Simulation summary

- Ni solute at the Σ7(321)[-111] STGB of fcc Rh, most favorable segregation site, 1 solute per 0.81 nm²: DFT-r2SCAN shortest Ni-Rh distance from the solute 2.41 Å, Bader charge of the Ni solute 0.17 e, Hirshfeld magnetic moment of the Ni solute 0.60 μB, Voronoi volume of the Ni solute 13.2 Å³